{"formula": "As1 Bi2 Sb1", "sg": "Fd-3m", "xc": "r2SCAN+rVV10", "volume [Å³/atom]": 29.0}
{"formula": "Bi1 Sb1 Se4", "sg": "Cm", "xc": "r2SCAN+rVV10", "calculated band gap [eV]": 0.88}